MS-B86bl predicts that InSn2Se4 in I-42d has a calculated E<sub>g</sub> of 0.00 eV.

BEEF-vdW gives tetragonal MgTi<sub>2</sub>Pt<sub>2</sub>CuZn<sub>2</sub> in P-4m2 a DOS near E<sub>F</sub> (about ±0.4 eV) of 0.569 states/eV per atom.